DFT results

Crystal; Symmetry; Case; Functional; Result
WSiC2; P3m1, No. 156; -; DFT-PBE; formation energy per atom 0.23 eV atom⁻¹
ordered Sn0.25Ge0.75S0.5Se0.5; Pm, No. 6; -0.8% (001) biaxial strain; rev-vdW-DF2; "longest Sn bond length in the first coordination shell 2.756 Å; lattice strain Δd/d0 of the (001) planes 0.384 %"
YSc2In3N6; C2, No. 5; -; DFT (LDA); orientationally averaged effective hole mass (harmonic average) 0.728 mₑ
LaPt3Ga2; P6/mmm, No. 191; +3% (0001) biaxial strain; DFT (r2SCAN); volume per atom 19.0 Å3/atom
PdIn2Si2; P-3m1, No. 164; -; PET-OMAD-S (machine-learned potential); "isotropic shear modulus μ (Hill approximation) 14.90 GPa; E_Hill 41.67 GPa; c11 88.57 GPa; c12 47.37 GPa; c13 62.84 GPa; c33 99.93 GPa"
HfVSi; F-43m, No. 216; -; DFT-PBE; "DOS near EF (about ±0.2 eV) 1.202 states/eV per atom; average Fermi velocity 2.924 10⁵ m/s; spin polarization near the Fermi level 15.67 %; largest on-site spin moment 2.335 μB; Drude plasma energy ħω_p averaged over directions 4.276 eV; direction-averaged resistivity scaling figure of merit (ρ0λ) 9.319 10⁻¹⁶ Ω m²"
CoPt2Ni; P3m1, No. 156; +1.5% (0001) biaxial strain; EAM (force field); volume per atom 13.1 Å3/atom
Sc2GaN3; P-6m2; P3m1 order with 33% unlike pairs; DFT (r2SCAN); volume per atom 12.7 Å3/atom
Ca4ZrMn3O12; Amm2, No. 38; -; PBE+U; net spin moment 0.15 μB/atom
Sr2CaHf2O7; I4mm, No. 107; at p = 4.5 GPa; DFT-PBE; volume per atom 14.2 Å3/atom
Mg2PCl; R3m, No. 160; -; DFT-PBEsol; "unit-cell edge length a 4.235 Å; lattice constant c 19.16 Å; ρ_calc 1.925 g/cm^3; avg. NN distance rNN 2.460 Å"
OsRh3B8; Amm2, No. 38; -; DFT-PBE; calculated band-gap energy 0.00 eV